Computed values

Cs2SnPbCl3Br3 (space group Pm)
functional: PW91
E_f: -1.71 eV per atom

4H-NbSe2 (space group P-6m2)
functional: PET-OMat-S (machine-learned potential)
remark: doubtful: it includes the strain energy of another functional's geometry
E_f: -0.81 eV per atom

Ni2GeSi (space group Pmm2)
functional: LDA
remark: doubtful: it includes the strain energy of another functional's geometry
E_f: -0.37 eV per atom

Ge4TeS3 (space group Pm-3m)
functional: MS2
E_f: -0.08 eV per atom

AlGa3TeSeS2 (space group P1)
functional: LDA
E_f: -0.55 eV per atom

RuCoAl2 (space group P4/mmm)
functional: PBE
remark: doubtful: it includes the strain energy of another functional's geometry
E_f: -0.56 eV per atom

CuSnO2 (space group P4mm), sheet, 1 layer
functional: LDA
E_f: -0.92 eV per atom

TaNb3Si4C8 (space group I-4m2)
functional: PBEsol
E_f: 0.23 eV per atom

Al5AsSb4 (space group Cm)
functional: LAK
E_f: -0.29 eV per atom

rocksalt ThN
functional: MACE-MPA-0 (machine-learned potential)
E_f: -1.63 eV per atom
experiment: formation enthalpy -93.5 kcal/mol (single crystal, 298 K)

WMoS4 (space group Pmma), two-dimensional (2D) nanosheet, 1-layer
functional: PBE
remark: doubtful: it includes the strain energy of another functional's geometry
E_f: -0.87 eV per atom

NbWSi4 (space group P21/m)
functional: PBE
E_f: -0.37 eV per atom